r²SCAN run on β-Ga2O3 (C2/m), Ge on Ga's site next to In on Ga's site, charge +1, on the Ga site with 4 O at 1.84 to 1.87 Å and the Ga site with 6 O at 1.94 to 2.07 Å finished: QTAIM charge of a single Ga atom 4.2 Å away from the defect centre = 2.00 e, QTAIM charge of a single Ga atom 4.7 Å away from the defect centre = 2.00 e